When SnZnO2 [Aem2] is calculated with rev-vdW-DF2, the theoretical smallest direct gap is 2.072 eV.